Simulation summary

DFT-LDA run on ordered InAs0.5Sb0.5 (space group P3m1), neutral Sb-on-In antisite (next to 1 As and 3 Sb), calculated in a cell of 36 atoms finished: largest spin moment on one atom = 0.000 μB
DFT (PBEsol) run on TaMoN (100) (space group P4/nmm), slab thickness = 6.2 Å finished: density of states within about 0.2 eV of the Fermi level = 0.700 states/eV per atom
DFT (PBEsol) run on Hg4ZnSe5 (space group R3m), (11-20) surface, 4.3 Å film finished: electron affinity = 4.13 eV
optB88-vdW run on B1 niobium(IV) carbide, neutral N in an interstitial position, in the carbon-rich limit, using a cell of 54 atoms (remark: doubtful: it includes the strain energy of another functional's geometry) finished: formation energy = 3.65 eV
DFT (PBEsol) run on Al3In2GaP3As3 (space group Cm) finished: formation energy = -0.37 eV/atom
PET-OMat-S+D3(BJ) (machine-learned potential) run on W2Se3Te (space group P3m1), Sb substituting for Te, 1 in 4 finished: substitution energy = 0.72 eV
DFT-LDA run on ordered Sn0.25Ge0.75 (space group P3m1), neutral native Ge interstitial, calculated in a cell of 36 atoms finished: density of states within about 0.4 eV of the Fermi level = 0.169 states/eV per atom
DFT (r2SCAN) run on SnMgO2 (space group P21/m), Sb replacing Sn, 1/8 substitution (remark: doubtful: the moment doesn't fit the electron count, so bands are partly filled on this k-mesh) finished: net spin moment of the cell = 0.556 μB, largest spin moment on one atom = 0.028 μB